At the rev-vdW-DF2 level, the band of the bend of OH bonded to Ga and In (the lower in wavenumber of 2 such; one mode per cell) at the reacting site after the step O-H* + Si(OEt)4 → O-Si(OEt)3* + EtOH on amorphous InGaZnO4 with a surface OH density of 6.9 nm⁻² (slab model with a cell area of 1.2 nm²) (remark: not checked against measurements; one small patch, and a learned potential made the glass; the product may have lower forms; less sure, as it couples to atoms that were held) shows an IIR per cell (E ⊥ surface) of 5.5 km/mol. According to r²SCAN on HSE06 geometries, a complex of the H interstitial and the H interstitial in cubic yttrium oxide (Ia-3, No. 206) (charge +1, spin 1/2, about C1 symmetry, nucleus: O with 4 Y at 2.26 to 2.33 Å and 1 H at 2.40 Å, 2.4 Å from the atom with the most spin) (remark: this charge is never the stable one; in a test radical the isotropic part was over 25% off the all-electron value) has an isotropic ¹⁷O hyperfine constant A_iso of -20.7 MHz and an A_dip(¹⁷O) (A∥ = A_iso + 2A_dip) of -12.6 MHz. According to a mean-field microkinetic model on rev-vdW-DF2 (worse than guessing on published processes), thermal ALD of Mo5Si3 on Si-terminated Mo5Si3(110) from MoF5, then SiH3Cl (doses: 10 Pa for 2 s then 100 Pa for 10 s, with 5 s purges) (remark: this model missed its lab check; growth from the precursor alone may be false; some by-products' volatility is assumed; saturation is unsure, as dense layers rebuild the surface; self-limited growth, off the film's composition; the amount may depend on the film's assumed reach) has a net Mo GPC at 400 °C of 5.5 atoms/nm² and a net Si GPC at 400 °C of 11 atoms/nm². At the r2SCAN level, the P21/c phase of ZrO2 (film constrained in plane to the (011) net of the polar phase, biaxially strained by +3%, in its own energetically favored orientation) (remark: not checked against measurements) shows a relative energy (polar Pca2_1 film = 0) of -14.6 meV per formula unit. At the ωB97X-D3(BJ) level, the homogeneous gas reaction in which PtCl2(CO)2 oxidatively adds HF to afford PtHCl2F(CO)2 shows a q_Hirshfeld(Pt) in the first reactant of 0.33 e, a reacting F-H bond distance in reactant 2 of 0.93 Å, a Mayer bond order of the reacting F-H bond in the second reactant of 0.97 and a Hirshfeld atomic charge q(F) in the second reactant of -0.22 e. According to HSE06 ΔSCF on r²SCAN geometries, a complex of a vacant P site and a vacant Ga site in gallium phosphide (charge 0, atom: P with 4 Ga at 2.31 to 2.41 Å, 3.9 Å from the defect) (remark: such values missed their lab check, which had only other elements; one k-point can split like atoms by about 0.3 eV) has a P 2p core-level shift relative to the perfect crystal of 0.39 eV. According to r²SCAN+rVV10//rev-vdW-DF2, the reaction [CH3][N]1[SiH]2[N]([CH3])[C]12[CH3]* → cyclo[C(CH3)(NCH3)N(CH3)SiH]* on Co(0001) (remark: not checked against measurements) has a reaction energy with each species adsorbed separately of 1.07 eV. At the HSE06 on r²SCAN+rVV10 geometries level, layered hexagonal (held flat) GaN with Ca on 25% of the cation sites and Ge on 25% of the cation sites (stress-free, one quasi-random Ga24Ca12Ge12N48 cell) (remark: not checked against measurements) shows an energy relative to the wurtzite phase of 352.8 meV per formula unit. According to r2SCAN, In on Si's site with added H near the interface of SiO2 on Si0.75Ge0.25(001) strained to Si (3.5 Å into the Si0.75Ge0.25 from interface 1) (remark: one site in one model; not checked against measurements) has a H dissociation energy to an interstitial site 8.3 Å into Si0.75Ge0.25, EF at EV of Si0.75Ge0.25 (positive if bound) of 1.06 eV, an energy to release H into an interstitial site 8.3 Å into Si0.75Ge0.25, Fermi level mid-gap in Si0.75Ge0.25 of 0.98 eV and an Eb (positive = bound) vs. H_i at 8.3 Å depth in Si0.75Ge0.25, EF = E_CBM of Si0.75Ge0.25 of 0.41 eV. At the RPBE ΔSCF on r²SCAN+rVV10 geometries level, a C atom (in C6H6N; bonded to H and 2 C, and to Cu of the surface) of the adsorbed product of the step aniline → NHPh* + H* (aniline dissociates at a bond to H) on adsorbate-free Cu(111) (adsorbed at an areal density of 1.14/nm²) (remark: not checked against measurements; the product may have lower forms) shows a core-level C 1s binding-energy shift (relative to C bonded to H and 2 C in gaseous aniline, C-C 1.39 to 1.40 Å, after adding the adsorbate-free surface's work function) of -0.91 eV. At the ωB97M-V/SMD//B3LYP-D4 with 12 explicit outer waters level, the ligand substitution [Zr(OH)2(H2O)6]²⁺ + C9H7NO ⇄ [Zr(C9H6NO)(OH)(H2O)4]²⁺ + 3 H2O in aqueous medium (ligand, in any protonation state: 8-hydroxyquinolinate) (remark: not checked against measurements, and ωB97M-V/SMD's mean absolute error on binding constants is 2.5 log units) shows a log_10 K (25 °C) of 5.9 and a standard-state reaction Gibbs free energy (25 °C) of -33.7 kJ mol⁻¹. According to r2SCAN, cubic BN (F-43m) with Se/(Se+N) = 6.25% (5.3×10²¹ cm⁻³) (without spin-orbit coupling, periodic arrangement of neutral dopant atoms, undoped bulk r2SCAN cell dimensions) (remark: not checked against measurements) has a band velocity at EF normalised to the undoped value after correction for band folding by the dopant array of 0.99, a Fermi-surface spectral weight of the unfolded band of 85 %, a relative Se weight in the band's Fermi-surface states of 11 % and a host band weight on the substitution site before doping (at the Fermi surface) of 2.2 %. According to r2SCAN, interstitial Ni at the threading edge (a-type) dislocation in hexagonal gallium nitride (P6_3mc, No. 186) (Burgers vector 1/3⟨11-20⟩, line along [0001], glide plane (1-100), core structure: 5/7 ring, one defect per 10.4 Å of line) (remark: this method missed its lab check in Si; an electronic state is unsure) has a binding energy to the dislocation (positive = attractive) at a Fermi level 1.14 eV above the VBM of 4.14 eV and a binding energy to the dislocation (positive = attractive) at a Fermi level 1.99 eV above the VBM of 4.50 eV. According to LAK ΔSCF on r²SCAN geometries, an O atom (neighbours Ga at 1.89 Å (which has 5 O), Ga at 1.91 Å (5 O), In at 2.11 Å (5 O)) in a-InGaO (In:Ga = 1:2) (defect-free, melt-quenched sample 5) (remark: not checked against measurements; a learned potential made the glass) has an EB(O 1s) − ⟨EB(O 1s, defect-free film)⟩ of -0.13 eV. According to HSE06, an Au atom occupying an Al lattice site in α-alumina (charge 0, spin 1, about C3 symmetry, nucleus: O with 4 Al at 1.83 to 2.00 Å, 4.21 Å from the atom with the most spin, mean of 3 alike) has an isotropic ¹⁷O hyperfine constant A_iso of -2.71 MHz, an A_dip(¹⁷O) (A∥ = A_iso + 2A_dip) of -0.86 MHz, a ¹⁷O quadrupole coupling constant of 2.17 MHz, an asymmetry of the EFG tensor of 0.87, a local spin population from Voronoi analysis of 0.009 electrons and a l = 0 projected spin population in the atom's PAW sphere of 0.001 electrons. At the B2GP-PLYP-D3(BJ)//ωB97X-D3(BJ) level, the gas-phase dissociative electron attachment e⁻ + ScCp2(SH) → ScCp2⁻ + SH (remark: not checked against measurements; a ground state's spin is unsure) shows a thermochemical threshold at 0 K of 4.07 eV. According to HSE06, the N interstitial in gallium arsenide (minimum-energy configuration at every charge state) has a defect relaxation volume for q = 0 of 11.0 Å3, a minimum dE_f/dε over defect orientations for biaxial tensile strain in the (001) plane, charge state 0 of -119 meV/%, an upper bound over defect orientations of the formation energy change per unit tensile biaxial strain in the (001) plane, defect charge 0 of 67 meV/%, a rate of change of the formation energy with uniaxial-stress tensile strain along [110], q = 0, lowest value over orientations of -58 meV/% and a strain derivative of the defect formation energy for uniaxial stress along [110] (tensile strain positive), charge state 0, maximum over defect orientations of 83 meV/%. According to r2SCAN, a Ga atom (neighbours O at 1.86, 1.90, 1.91 and 1.99 Å; H at 1.63 Å; nearest metal Ga at 3.00 Å; 1.63 Å from the defect) at an O vacancy with one H 2.9 Å away (charge -1; as H on metal; the missing O was bonded to 2 In and 2 Ga; the metals nearest to the vacant site are Zn at 0.9 Å, In at 2.2 Å, In at 2.4 Å, Ga at 2.6 Å and Zn at 3.4 Å) in amorphous In-Ga-Zn oxide (In:Ga:Zn = 2:3:1) (remark: such values missed their lab check; a learned potential made the glass; metals trap two of the electrons, and in HSE06 such forms are almost never as stable as charge +1) has a nuclear quadrupole coupling constant C_Q of ⁷¹Ga of 10.7 MHz and an asymmetry ηQ of the quadrupole coupling tensor of 0.84. At the HSE06 level, Al on Si's site next to B on Si's site in diamond cubic Si (Fd-3m) (net spin 0 μB at charge 0 and 1 μB at charge -1) (remark: such values missed their lab check) shows a luminescence band width at 0 K for capture of an electron by the defect with charge 0 of 0.17 eV. At the LAK on r²SCAN geometries level, an O atom (bonded to 1 In and 2 Ga; 3.49 Å from the defect) at interstitial H (charge +1; as a hydroxyl; nearest metals Ga at 2.3 Å, Ga at 2.4 Å, Ga at 2.7 Å, Ga at 2.8 Å and In at 2.9 Å) in a-InGaO (In:Ga = 1:1) (remark: such values missed their lab check; a learned potential made the glass) shows a ¹⁷O quadrupolar coupling constant C_Q of 5.66 MHz. According to harmonic transition-state theory on RPBE//rev-vdW-DF2, the Langmuir–Hinshelwood step cyclo[C(CH2CH)CHCHCHCH](a) + O(a) → cyclo[C(CH2C)CHCHCHCH](a) + OH(a) over Ir(100) (remark: a lower minimum lies just before the saddle) has a log10 of the forward reaction rate per site in s⁻¹ at unit coverages and 200 °C of 8.2, a log10 of the forward reaction rate per site in s⁻¹ at unit coverages and 300 °C of 9.0 and a log10 of the forward reaction rate per site in s⁻¹ at unit coverages and 400 °C of 9.6. At the r²SCAN on HSE06 geometries level, a complex of a Li atom occupying an Al lattice site and a Ge atom occupying an Al lattice site in aluminum nitride (charge 0, spin 1/2, about Cs symmetry, nucleus: Al with 4 N at 1.89 to 1.90 Å, 2.82 Å from the atom with the most spin) (remark: the isotropic part lacks core polarization) shows an isotropic component of the aluminum-27 hyperfine interaction of 6.51 MHz and a ²⁷Al dipolar hyperfine coupling b (A∥ = a_iso + 2b) of 0.36 MHz. According to r²SCAN+rVV10, the band of the skeletal bend at Mo bonded to Cl and four O (mixed with the skeletal bend at Ga bonded to Cl and three O; one mode per cell) at the reacting site after the step MoO2Cl2 → MoO2Cl* + Cl* on bare (010) facet of β-phase Ga2O3 (slab model with a cell area of 1.4 nm²) (remark: not checked against measurements; other bonds also changed, which the equation doesn't show; the product may have lower forms; less sure, as it couples to atoms that were held) has an IIR per cell (E ⊥ surface) of 17 km/mol. According to r2SCAN, an Os atom occupying a Sn lattice site in rutile tin dioxide (P4_2/mnm, No. 136) (M_tot = 2 μ_B at q = +2, M_tot = 3 μ_B at q = +1, metastable state at q = +2) (remark: a lower electronic state was found; such energies were too low in their lab check) has a vertical emission energy for radiative electron capture at charge state +2 of 0.78 eV and a vertical photoionisation energy for hole release from charge state +2 of 1.00 eV. At the r²SCAN on r²SCAN+rVV10 geometries level, an N atom (in C8H20N3W; bonded to 2 H and W) of the adsorbed product of the step N-W(NtBu)2(NMe2)* + NH3 → N-W(NtBu)2(NH2)* + HNMe2 (earlier: W(NtBu)2(NMe2)2 binds at N-H and loses NMe2 as HNMe2) on β-Si3N4(0001) slab terminated by 6.0 NH2 and 6.0 NH per square nanometer of surface (adsorbed at an areal density of 0.67/nm²) (remark: the product may have lower forms) shows a Bader charge on N in the ground state of -1.35 e, a Bader atomic charge q(N) in the core-hole final state, hole charge counted of -1.26 e and a change in adsorbate Bader electron population from the ground state to the core-hole state (overestimates electron transfer) of 0.18. At the HSE06 level, Si on Hf's site next to interstitial O in HfO2 (Pca21) (charge -1, spin 1/2, about C1 symmetry, nucleus: Si with 6 O at 1.75 to 2.00 Å, part of the defect, 1.76 Å from the atom with the most spin) (remark: this charge is never the stable one; the electron may be partly the host's own; the isotropic part lacks core polarization) shows a ²⁹Si isotropic hf coupling (Axx + Ayy + Azz)/3 of 18.6 MHz and a b(²⁹Si) (A∥ = a + 2b) of -0.89 MHz. According to G0W0@ωB97X-D3(BJ)//ωB97X-D3(BJ), gaseous BF(OH) (name: fluoro(hydroxo)boron) (remark: not checked against measurements) has an electron binding energy of occupied level 1, numbered downward from the highest with degenerate levels taken together of 9.4 eV, an electron binding energy of occupied level 2, numbered downward from the highest with degenerate levels taken together of 14.1 eV, an electron binding energy of occupied level 3, numbered downward from the highest with degenerate levels taken together of 15.4 eV, an electron binding energy of occupied level 4, numbered downward from the highest with degenerate levels taken together of 15.8 eV, an electron binding energy of occupied level 5, numbered downward from the highest with degenerate levels taken together of 16.2 eV and an electron binding energy of occupied level 6, numbered downward from the highest with degenerate levels taken together of 16.9 eV. According to PBEsol on r²SCAN geometries, Mg migration by the interstitial mechanism in TiSi2 (Cmcm) (axes a < c < b) (remark: not checked against measurements) has a migration barrier Em (∥ [100]) of 1.28 eV, an activation energy for migration within the (010) plane of 1.40 eV, an activation energy for migration in three dimensions of 1.87 eV and a solution energy at the highest saddle point, relative to bulk Mg of 6.27 eV. At the transition-state theory on r²SCAN+rVV10 level, the reaction Si-Si + HBr → Si-Br + H-Si of one molecule with one Si-Si bond in a-SiOₓ (x = 1.75, Si40O70 model) (one bond (d = 2.3 Å) picked for its low-lying product, attacked Si with 3 O and 1 Si neighbours, leaving Si with 3 O and 1 Si neighbours at 110°, 110°, 111° to the bond) (remark: not checked against measurements; the glass is a bond-switching model; other bonds change too; may be several orders of magnitude too high; no tunnelling or back reaction) shows a log10 of the rate constant in s⁻¹ from the pre-reaction complex at 25 °C of -6.6 and a log10 per-bond rate (s⁻¹, equilibrated with 1 bar of gas, 25 °C) of -34.1. According to PBEsol on HSE06 geometries, N on O's site next to Na on Zn's site in wurtzite ZnO (P63mc) (charge +2, spin 1, about C1 symmetry, nucleus: Zn with 3 O at 1.92 to 1.94 Å and 1 N at 2.10 Å, 2.1 Å from the atom with the most spin) (remark: the isotropic part lacks core polarization) has a ⁶⁷Zn isotropic hyperfine interaction A_iso of 8.63 MHz and a ⁶⁷Zn anisotropic hyperfine constant b (A∥ = a + 2b) of 4.08 MHz. At the HSE06 on r²SCAN geometries level, an O vacancy holding one H (charge 0; as H on metal; the missing O was bonded to 1 In and 3 Zn; nearest metals Zn at 2.0 Å, Zn at 2.3 Å, Zn at 2.3 Å, In at 2.4 Å and Zn at 2.7 Å) in a-InZnO (In:Zn = 1:2) (remark: not checked against measurements; a learned potential made the glass; it may ionize in a larger cell; this form is never the stable one in HSE06) shows an overall ESR hyperfine broadening from In, Ga and H nuclei (standard deviation σ) of 6.7 mT, a residual In, Ga and H hyperfine-induced ESR width without the dominant nucleus (SD of the full spectrum about its centre) of 5.0 mT and a spin delocalization (participation ratio, fraction of the ~160-atom cell) of 0.046. According to r²SCAN on HSE06 geometries, a complex of a Zr atom occupying a Si lattice site and a Hf atom occupying a Si lattice site in alpha-quartz silica (P3_221, No. 154) (charge +1, spin 1/2, about C1 symmetry, nucleus: O with 1 Si at 1.62 Å and 1 Zr at 1.90 Å, 2.52 Å from the atom with the most spin) (remark: in a test radical the isotropic part was over 25% off the all-electron value) has an isotropic ¹⁷O hyperfine constant A_iso of -8.04 MHz and an A_dip(¹⁷O) (A∥ = A_iso + 2A_dip) of -9.15 MHz.